DFT results

eta-AuSn4 [Ccce], +3.6% shear strain between [001] and [100] by revTPSS → electronic density of states near the Fermi level (within about 0.2 eV) 0.448 states/eV per atom